Computed values

YAgTe2 (space group P3m1, no. 156) | r²SCAN+rVV10 | formation energy: -1.05 eV per atom
CaCO3 (space group Ama2, no. 40) | PBE0 | calculated band gap: 7.43 eV